the isolated Nb center in HfO$_{2}$:Nb for Δμ(O) = −4.5 eV was studied in VASP (PBEsol, Makov-Payne), where its relaxation energy for the first trapped electron equals 0.720 eV, its E$_{opt}$ of the first trapped electron equals 1.81 eV and its binding energy E$_{b}$ equals 0.000 eV.
the isolated Ti center in Y$_{2}$O$_{3}$:Ti for Δμ(O) = −3.3 eV was studied in hybrid DFT (HSE06), where its relaxation energy for the first trapped electron equals 1.12 eV, its E$_{opt}$ of the first trapped electron equals 3.07 eV and its binding energy E$_{b}$ equals 0.000 eV.